DFT results

Formula & Space group & System & Theory & Remark & Result \\
\hline
amorphous Si3N4 with 4.3 NH2 and 4.3 NH per nm² & - & H2O adsorbed on a full inhibitor layer of pivalic acid (bound by tBuCOOH + NH2* → C5H9O2* + NH3; 3.4 per nm²), 1.16 nm² cell & optB88-vdW//r2SCAN+rVV10 & r2SCAN+rVV10 missed its lab check on layers' densities and losses; one patch of a glass that a learned potential made; the slab has a lower form & ΔE$_{ads}$ for the molecularly adsorbed state (negative = stable) -0.41 eV \\
monoclinic HfO2 & P21/c & interstitial K & HSE06 & the carriers may be the host's own; a lower state may be missing; the host's gap may be too narrow; this method missed its lab check & (+/0) CTL above the VBM 5.24 eV; donor ionization energy (+/0) 0.44 eV \\
gaseous Rh(C5Me5)⁻ & - & quartet, anion of: (pentamethylcyclopentadienyl)rhodium & ωB97X-D3(BJ) & - & distance between the central Rh atom and a coordinating C atom 2.294 Å \\
amorphous SiO$_{2}$ surface with an OH density of 4.1 nm⁻² & - & etch step (*O)3SiF + H2O(g) → (*O)2SiF(OH) + *OH (H2O breaking the Si-O back bond), at a site where one Si atom starts bonded to F at 1.59, O at 1.60, O at 1.63, O at 1.63 Å, 1.45 nm² cell & r2SCAN+rVV10 & this method missed its lab check on barriers; one patch of a glass that a learned potential made; one site of one small amorphous model; the reference surface relaxed to a lower form; the surface is metastable, as it has a lower form & barrier height measured from the adsorbed state 1.45 eV; energy of the TS referenced to the separated reactants 0.68 eV; reverse barrier 1.86 eV \\
gas-phase reaction B(CH2tBu)Cl2 → BCl2 + CH2tBu & - & - & CCSD(T)//PBE0-D3(BJ) & not checked against measurements & BDE_298 426.8 kJ/mol \\
initially bare NiAl(110), after adsorbing 17.3 O per nm² & - & removal of one surface atom as AlO(g), 0.92 nm² cell & rev-vdW-DF2//r2SCAN+rVV10 & not checked against measurements; a rebuilt layer, which a real surface needn't reach; an upper bound; its electronic state is in doubt; r2SCAN+rVV10's magnetism here may be an artefact & energy cost of removal at the easiest site found, with any ligands abstracted from the surface 6.17 eV \\
Ir & Fm-3m & free-standing 1.11 nm thick (111) film, 5 atomic layers, with 7.8 H atoms/nm² adsorbed in an ordered layer on the top face, 300 K, current along [1-21] & PBEsol + non-self-consistent spin-orbit coupling on rescaled r2SCAN geometries & not checked against measurements & ballistic conductance divided by width (G$_{b}$/W) 20.5 G₀/nm; specific ballistic conductance G$_{b}$/A 1.43 ×10¹⁵ S/m²; Sharvin conductance per unit area relative to the bulk value 0.747; (σ/τ)/(σ/τ)_bulk at equal constant τ 0.529; G$_{bal}$/G$_{bal}$,clean along the same crystal direction 0.835 \\
interstitial H2O (molecular or as 2 OH) in amorphous InGaZnO$_{4}$ quenched at 3 K/ps & - & at a site beside a void where it rests at charge 0 as two hydroxyls, with O bonded to Zn at 2.17 Å, In at 2.21 Å, Ga at 2.31 Å, and O bonded to Ga at 1.99 Å, In at 2.15 Å & DD-PBE0 & a learned potential made the glass; not checked against measurements, and a related check on crystals missed; one site in one model & energy of the dissociated state (two OH groups) relative to the molecular state -0.35 eV \\
gas-phase reaction SiH3(NsBu2) → SiH2 + HNsBu2 & - & - & transition-state theory on ωB97M-V//PBE0-D3(BJ) & not checked against measurements & decadic logarithm of k∞ in s⁻¹ at a temperature of 200 °C -17.5; decadic logarithm of k∞ in s⁻¹ at a temperature of 300 °C -12.2; decadic logarithm of k∞ in s⁻¹ at a temperature of 400 °C -8.4 \\
bare ruthenium(0001) & - & MoCl5 adsorbed on a full inhibitor layer of pyridine (bound by pyridine → pyridine*; 2.5 per nm²), 1.57 nm² cell & r2SCAN+rVV10 & not checked against measurements & ΔE$_{ads}$ for the molecularly adsorbed state (negative = stable) -2.66 eV \\
gas-phase reaction BiH2(SH) → BiH + H2S & - & - & transition-state theory on PBE0-D3(BJ) & not checked against measurements; the products need a change of spin & decadic logarithm of k∞ in s⁻¹ at a temperature of 200 °C 0.3; decadic logarithm of k∞ in s⁻¹ at a temperature of 300 °C 2.6; decadic logarithm of k∞ in s⁻¹ at a temperature of 400 °C 4.2 \\
pristine (001) facet of C54-type TiSi$_{2}$ & - & surface Ti atom (bonded to 6 Si, and to O of the adsorbate; level with the adsorbate-free surface's top heavy atom) beside reacted N2O (split into N2 (on Ti) and O (on Si and Ti)), coverage 0.64 per nm² & RPBE ΔSCF on r2SCAN+rVV10 geometries & its lab check passed, but had no case like this; the thin slab distorts; the surface is metastable, as it has a lower form; its calibration, in a metal, may not carry over; other products may be lower & binding energy E$_{b}$ of the titanium 2p3/2 level with respect to the Fermi energy after calibration to one experimental line 454.13 eV \\
Ruddlesden-Popper Ca2HfO4 & - & (001) film at -2% biaxial strain, space group Pbca & PBEsol & not checked against measurements & strain energy E$_{strain}$ relative to the zero-stress cell 64.0 meV per formula unit; ½(σ$_{11}$ + σ$_{22}$) in the film plane (positive when tensile) -4.6 GPa \\
Si$_{0.5}$Ge$_{0.5}$(100)(2×1) at 1 ML H coverage (one H on each dimer atom) & - & reaction Ge-H* + SiHCl3 → Ge-SiHCl2* + HCl, 1.22 nm² cell, gas at 10 Pa & transition-state theory on HSE06-D3(BJ)//r2SCAN+rVV10 & r2SCAN+rVV10 missed its lab check on sticking probabilities; an upper limit; one random arrangement of the alloy; other bonds change too; with estimated vibrations & log10 of the net turnover frequency in s⁻¹ at 150 °C, neglecting competing reactions -15.0; log10 of the net turnover frequency in s⁻¹ at 250 °C, neglecting competing reactions -12.0; log10 of the net turnover frequency in s⁻¹ at 350 °C, neglecting competing reactions -10.0; log10 of the net turnover frequency in s⁻¹ at 450 °C, neglecting competing reactions -8.5 \\
wurtzite AlN alloyed with B and Y at 8.33% and 8.33% of the cation sites, respectively & - & stress-free, one quasi-random Al40B4Y4N48 cell & HSE06 & - & longitudinal sound velocity v$_{33}$^D 10.07 km/s \\
scission of surface-bound AlH(CH$_{3}$)$_{2}$ into surface-bound AlH(CH$_{3}$) and CH$_{3}$ on the Al/Ir termination of IrAl(110) & - & - & r2SCAN+rVV10//rev-vdW-DF2 & the same calculation in rev-vdW-DF2 missed its lab check; it probably has a faster way to split & TS energy vs. gas-phase reactant -2.95 eV \\
a free-standing (100) film of 8 cation layers cut from anatase (I41/amd) TiO2 & - & 2×1 cell, with 4 HF taken up on each face per 72 Å² cell & LDA on r2SCAN+rVV10 geometries & not checked against measurements; sensitive to the arrangement of H & vacuum-level difference ΔE$_{vac}$ between the two sides (absolute value) 0.00 eV \\
clean (110) surface of tungsten & - & Cl atom (in Cl3Hf; bonded to Hf, and to W of the surface; one of 2 alike) of the adsorbed product of the step HfCl4 → HfCl3* + Cl*, coverage 0.88 per nm² & r2SCAN on r2SCAN+rVV10 geometries & the product may have lower forms & Q$_{Bader}$ of Cl (ground state) -0.65 e; final-state Bader charge of Cl, including the core-hole charge -0.08 e; increase in the adsorbate's Bader electron population with the core hole (an overestimate of the charge transfer) 0.65; spread of initial-state Cl 2p3/2 binding-energy shifts over like sites (maximum minus minimum) 0.18 eV \\
Ti(NH$_{2}$)Br/TiN(100) with mixed N/Ti termination & - & - & RPBE//rev-vdW-DF2 & the same calculation in rev-vdW-DF2 missed its lab check & formation energy relative to Ti(s), HBr(g), NH$_{3}$(g) and H$_{2}$(g) -1.91 eV \\
bixbyite In$_{2}$O$_{3}$ & Ia$\bar{3}$ & substitutional Fe on the In site, charge +2, spin 3/2, on the In site with 6 O at a mean 2.18 Å, about S6 symmetry, nucleus: O with 1 Fe at 1.91 Å and 3 In at 2.25 to 2.33 Å, 1.91 Å from the atom with the most spin, mean of 6 alike & HSE06 & - & spin-up minus spin-down p occupation in the atom's PAW sphere -0.049 electrons \\
the first transition state in the aqueous cleavage of the Zn-O bond of Zn(OH)(H2O)2-OSn(OH)3 (a cluster model of an oxide of In, Ga, Zn or Sn, such as IGZO or ITO) by HCl & - & 3 further explicit waters, etchant at 1 mol/L, its parts already together, a path on which the metal first binds the new group; at this point: Zn-Cl forms & B3LYP-D4/C-PCM & - & d(Zn–O) for the bond to the leaving group 1.995 Å; abs(ν$_{imag}$) 71 1/cm; forming Zn–Cl bond distance 3.071 Å; angle between the forming bond and the leaving-group bond 73 degrees \\
a-InGaO (In:Ga = 2:1) & - & In atom (neighbours O at 2.13, 2.14, 2.16, 2.19 and 2.23 Å; nearest metal Ga at 3.02 Å; 4.88 Å from the defect) at an O vacancy holding one H (charge 0; as H on metal; the missing O was bonded to 2 In and 2 Ga; nearest metals Ga at 1.9 Å, Ga at 2.1 Å, In at 2.2 Å, In at 2.6 Å and Ga at 3.4 Å) & HSE06 on r2SCAN geometries & a learned potential made the glass; it may ionize in a larger cell; this form is never the stable one in HSE06 & integrated s spin density within the atom's PAW sphere 0.005 electrons; on-site p spin magnetisation within the PAW radius 0.002 electrons; d spin density integrated over the atom's PAW sphere 0.001 electrons \\
gaseous SnH2F2 & - & name: difluorodihydridotin & binary-encounter-Bethe (BEB) theory on Hartree-Fock orbitals with an ωB97M-V threshold & not checked against measurements & electron-impact TICS at 200 eV 4.86 Å²; electron-impact TICS at 500 eV 3.06 Å²; electron-impact TICS at 1000 eV 1.91 Å² \\
Mn substituting for Al at the (211) twin boundary in θ-CuAl2 & - & 1.36 solute atoms per nm² & PBEsol + Landauer transport & the same calculation in r2SCAN missed its lab check on pure metals' clean boundaries; may include another fault beside the boundary; what a magnetic solute adds depends strongly on the functional; may not be converged & increase in resistance-area product over the clean boundary 0.127 fΩ m²; areal resistance 0.994 fΩ m²; electron reflection coefficient R (mean) 49.5 %; specific Landauer conductance (per unit area) 0.4983 ×10¹⁵ S/m² \\
clean Si(001)-(2×1) with one top-layer P neighbour that is not bonded to the reaction site, at the nearest like site & - & reaction GeH4(g) → GeH3* + H* (dissociative adsorption) at the two atoms of one dimer (bare Si and bare Si), 2.36 nm² cell & r2SCAN+rVV10 & this method missed its lab check on barriers & ΔE‡ (from the adsorbed state) 0.32 eV; apparent barrier referenced to separated reactants -0.08 eV; reverse barrier 2.37 eV \\
SiO$_{2}$/Si(110) system with nitrogen incorporation & - & O atom (bonded to 2 Si at 1.59 to 1.60 Å with an angle of 147°; 5.8 Å into the amorphous SiO2 from the interface) in a stack & HSE06 & one small model of the interface & oxygen partial atomic charge (IAO scheme, ground state) -0.93 e \\
c-Si & - & interstitial Ir, charge 0, spin 1/2, about Cs symmetry, nucleus: Si with 4 Si at 2.35 to 2.37 Å, 3.8 Å from the atom with the most spin, mean of 2 alike & PBEsol on HSE06 geometries & the isotropic part lacks core polarization & isotropic ²⁹Si hyperfine parameter A$_{iso}$ -14.6 MHz; ²⁹Si dipolar hyperfine coupling T (A∥ = a$_{iso}$ + 2T) -1.81 MHz \\
gas-phase dissociative ionization e⁻ + PH2(SMe) → PH2⁺ + SMe + 2 e⁻ & - & - & B2GP-PLYP-D3(BJ)//ωB97X-D3(BJ) & not checked against measurements & thermodynamic threshold (T = 0 K) 12.43 eV \\
gas-phase protolysis MnCp2 + N2H4 → Mn(NH2NH)Cp + CpH & - & - & ωB97X-D3(BJ) & a ground state's spin is unsure & Mn–C interatomic distance for the bond that reacts in the first reactant 2.39 Å; Mayer bond order of the first reactant's reacting manganese–carbon bond 1.41; Hirshfeld stockholder charge of the first reactant's manganese atom 0.37 e \\
perovskite-phase SrTiO$_{3}$ with 1 gallium substituted for titanium and 1 hydrogen interstitial for every 8 formula units & - & lowest arrangement found, stress-free, space group Pm, pseudocubic axes a ≤ b ≤ c, single domain at 0 K and fixed strain & r2SCAN+rVV10 with PBEsol's Born charges and ε∞ & this method missed its lab check; functionals disagree on whether it's polar; the cell is polar, so this may be a frozen ferroelectric's response; its symmetry isn't settled; omits the quantum motion that keeps real SrTiO3 non-polar & effective dielectric constant along the c axis over a ±1 MV/cm field range 165; c-axis induced polarization at E = 1 MV/cm 14.49 μC/cm2; charged energy density for a c-axis field of 1 MV/cm 4.39 J/cm³ \\
freestanding (010)-oriented monoclinic ZrO$_{2}$ (P21/c) thin film with a thickness of 6 cation layers & - & with 4 H2O taken up on each face per 27 Å² cell & r2SCAN on r2SCAN+rVV10 geometries & the same calculation in r2SCAN+rVV10 missed its lab check & E$_{surf}$ (mean of both faces, relative to the crystal and free H2O at 0 K) -0.98 J/m2; integral adsorption energy per H$_{2}$O, starting from the uncovered film (negative for exothermic uptake) -0.991 eV \\
H interstitial near the amorphous SiO$_{2}$/amorphous InGaZnO$_{4}$ interface & - & 5.3 Å into the amorphous InGaZnO4 from interface 1, bonded to 1 O at charge +1, bonded to 1 Ga at charge -1, Fermi level at the VBM of amorphous InGaZnO4, against H2 molecules & HISS & one site in one model; not checked against measurements & E$_{form}$(q = +1) -3.58 eV; E$_{form}$(q = -1) 4.62 eV \\